DFT results

Formula, Space group, Theory, Total magnetic moment per atom [μB/atom]
GdFe2Si2, "I4/mmm, tetragonal", r²SCAN, 2.42